Computed values

With rev-vdW-DF2//r2SCAN+rVV10, we obtain for H2 adsorbed on wurtzite CoO(0001) with 5.7 bridging OH per nm² (a model of cobalt's native oxide), carrying the product of MoCl5 → MoCl4* + Cl* (1.40 nm² cell) (remark: not checked against measurements; the precursor's own reaction is doubtful; this method nearly closes the oxide's gap) a molecular adsorption energy (negative if bound) of 0.03 eV.
With scalar-relativistic r2SCAN, we obtain for a pair of neutral Mg and W atoms in vacuum (lowest electronic state found, the interaction energy over the bare nuclei's repulsion) (remark: not checked against measurements) a screening function (0.25 Å apart) of 0.165, a screening function (0.3 Å apart) of 0.126, a screening function (0.35 Å apart) of 0.0977, a screening function (0.4 Å apart) of 0.0776, a screening function (0.45 Å apart) of 0.0624 and a screening function (0.5 Å apart) of 0.0504.